Computed values

When a substrate-free ZrO2 film with a thickness of 6 cation layers, cut parallel to the (100) plane of the polar Pca21 crystal (polar axis c, 1×2 cell, bare, doped with 1 Al for Zr and 1 interstitial H per 51 Å² cell, dopants in the middle layers) is calculated with r2SCAN+rVV10 (remark: not checked against measurements; the doped film is only metastable), the mean effective coordination number (ECoN) of Al is 6.0, the average Al bond length is 1.931 angstrom, the average net Bader charge per Al atom is 2.52 e, the d_min(Al–H) is 2.24 angstrom and the bond-vector change averaged over bonds far from the dopants is 0.05 angstrom.